r2SCAN+rVV10 predicts that C<sub>8</sub>H<sub>18</sub>MnN<sub>16</sub>O<sub>6</sub> in P-1, no. 2 has an electron mass (at 4° from the normal to the bc plane) of 4.8 m_e and an electron mass (at 5° from b) of 31 m_e.